Ti₂AlN (P6₃/mmc, No. 194), one C atom captured by the Ti monovacancy, C next to 3 Al and 3 Ti by r2SCAN -> shortest carbon-aluminum distance 2.02 Å, shortest carbon-titanium distance 2.11 Å, distance from C to the nearest occupied ideal Al lattice site 1.90 Å, d(C–nearest vacant Ti site) 3.5 Å